Calculated properties

Compound  Space group  Case  Method  Remark  Result
(111)-oriented B2 PdCu surface  -  Cu-terminated, with Pd beneath  DFT-r2SCAN  -  work function Φ 4.60 eV
TiGeO4  Cmmm, no. 65  point defect Ge_{Ti}, optimal growth conditions for forming the defect  r²SCAN with HSE06 band edges  -  formation energy ΔEf with the Fermi level at the center of the bandgap 0.07 eV
(102)-oriented BiSbSe3 surface  Pnma, no. 62  Se-terminated, with Bi beneath  r²SCAN+rVV10  -  outward shift δz of outer Se atoms with respect to mid-slab -0.05 Å
Cs3Pr2PmS6  C2/m, no. 12  point defect Cs_{Pr}  r²SCAN+rVV10 with HSE06 band edges  further charges may be stable  number of unpaired spins in the -1 charge state (4f electrons not counted) 1; number of unpaired spins in the -2 charge state (4f electrons not counted) 0.00
Sc4SeS5  C2/m  N on S's site, site 4i at 0.34 0 0.67  DFT-HSE06  -  (+/-) CTL above the VBM 0.72 eV; (+/-) CTL below the CBM 0.27 eV
cubic aluminium arsenide  -  V_{Al}–O_{As}  DFT-HSE06  v_Al can rearrange into a lower defect  Eb (energy released on pairing) for Fermi level in the middle of the gap 2.33 eV; Eb (energy released on pairing) for Fermi level at the conduction band minimum 1.32 eV; Eb (energy released on pairing) for neutral pair from neutral constituents 2.69 eV
GaCrSnO6  P42nm, no. 102  -  DFT-r2SCAN  -  magnetic moment per atom 0.00 μB per atom
(31-1)-oriented Ni2Mn3O8 surface  C2/m, no. 12  O-terminated, with MnO2 beneath, from the bulk band edges  r²SCAN+U  -  electron affinity χ 5.03 eV
monoclinic Cu2SiS3  Cc, no. 9  point defect Si_{Cu}, position 4a, x/a = 0, y/b = 0.09, z/c = 0  r²SCAN with HSE06 band edges  further charges may be stable  photoluminescence linewidth at 300 K for recombination of a valence-band hole with the defect in charge state -1 0.42 eV
(011)-oriented LaY15O24 surface  C2, no. 5  terminated by 3 O, with 6 O beneath, from the bulk band edges  DFT-HSE06  -  electron affinity χ 1.17 eV
(100)-oriented L21 Co2TaGa surface  -  terminated by a half-occupied layer of Co, with TaGa beneath  DFT-r2SCAN  -  local magnetic moment of the topmost Co atoms 1.21 Bohr magnetons
wurtzite AlN  P63mc  interstitial Cl  r²SCAN with HSE06 band edges  -  number of unpaired electrons in the +1 charge state 0.00; number of unpaired electrons in the 0 charge state 1; number of unpaired electrons in the -1 charge state 0.00
Mg2C  Fm-3m  Zn on Mg's site, in the growth that favours it most  r²SCAN with HSE06 band edges  -  defect formation energy ΔHD,q (q = 0, EF = EV) 0.79 eV
WMoS4  Cmm2  neutral Mo vacancy, Mo-rich  r²SCAN+rVV10  -  formation energy E_f 7.13 eV
(10-1)-oriented Ge3SbSe6 surface  P21/m, no. 11  Se-terminated, with Ge beneath  r²SCAN+rVV10  -  surface energy σ 0.27 J/m2
(211)-oriented bcc elemental chromium surface  -  Cr-terminated, with Cr beneath  DFT-r2SCAN  -  average surface stress (fxx + fyy)/2 (positive in tension) -0.4 N/m